Simulation summary

| formula | system | functional | result |
|---|---|---|---|
| the transition state in the aqueous cleavage of the Si-F bond of Si(SiH3)3-F (a cluster model of silicon after a halogen's etch) by acid hydrolysis with H3O⁺ | 2 further explicit waters, etchant at 1 mol/L, direct path with no adduct; at this point: Si-O forms, Si-F breaks and H transfer | ωB97M-V/SMD//B3LYP-D4 | Wiberg bond order between the central Si and the leaving F 0.21; intrinsic atomic orbital partial charge on the central silicon atom 0.42 e; leaving-fluorine IAO charge -0.57 e; forming-bond Si–O Wiberg index 0.44 |
| the second transition state in the aqueous cleavage of the Si-F bond of Si(OH)3-F by acid hydrolysis with H3O⁺ | 6 further explicit waters, etchant at 1 mol/L, associative path; at this point: H transfer | ωB97M-V/SMD//B3LYP-D4 | Wiberg bond order between the central Si and the leaving F 0.46; intrinsic atomic orbital partial charge on the central silicon atom 1.92 e; leaving-fluorine IAO charge -0.63 e |